Q: What does MACE-MPA-0 (machine-learned potential) give for the (110) surface of VNi2Al3 (P4/mmm) (3.9 Å film)?
A: The surface energy is 1.66 J/m².

Q: What does GGA-PBEsol give for the (10-10) surface of Co2RhLa6 (P-31m) (12.1 Å film)?
A: The surface energy is 0.99 J/m².